With r2SCAN, we obtain for Cu<sub>16</sub>Zn<sub>6</sub>Si<sub>7</sub> (#225) a net magnetic moment μ of 0.0 μ_B/atom. With r2SCAN, we obtain for NbVSi<sub>4</sub> (#3) a net magnetic moment μ of 0.0 μ_B/atom. With r²SCAN+rVV10, we obtain for TmAsSe (#129) (remark: 4f moments left out) a net magnetic moment μ of 0.0 μ_B/atom. Calculations on Cd<sub>2</sub>CP<sub>2</sub>O<sub>6</sub>Cl<sub>2</sub>·5H<sub>2</sub>O (#2) with r²SCAN+rVV10 yield a net magnetic moment μ of 0.0 μ_B/atom. Calculations on CaIn2P2 (P63/mmc) with r2SCAN yield a net magnetic moment μ of 0.0 μ_B/atom. With r2SCAN, we obtain for olivine-type Mg<sub>2</sub>GeSe<sub>4</sub> a net magnetic moment μ of 0.0 μ_B/atom. Calculations on Hf<sub>4</sub>N<sub>3</sub> (#160) with PBEsol (remark: the magnetic order is undecided) yield a net magnetic moment μ of 0.1 μ_B/atom. With r²SCAN+rVV10, we obtain for Pd<sub>3</sub>Ge<sub>4</sub> (#166) a net magnetic moment μ of 0.0 μ_B/atom. With r2SCAN, we obtain for Sr<sub>5</sub>Bi<sub>3</sub>O (#140) a net magnetic moment μ of 0.0 μ_B/atom. With r²SCAN+rVV10, we obtain for Sc<sub>4</sub>RhTe (#62) a net magnetic moment μ of 0.0 μ_B/atom. With rev-vdW-DF2, we obtain for Rb<sub>2</sub>CN<sub>2</sub> (#12) a net magnetic moment μ of 0.0 μ_B/atom. Calculations on Bi24Sb2O41 (P222) with r2SCAN yield a net magnetic moment μ of 0.0 μ_B/atom.